PET-OMat-S (machine-learned potential) run on Ca4HgSn2 (space group R-3m) finished: compression modulus = 32 GPa
DFT-PBEsol run on Hf2ZnAl (space group Pmmm) finished: compression modulus = 117 GPa
DFT-r2SCAN run on Rh7Au (space group Fm-3m) finished: compression modulus = 261 GPa
DFT-PBEsol run on Li3PSSe3 (space group Cm) finished: compression modulus = 30 GPa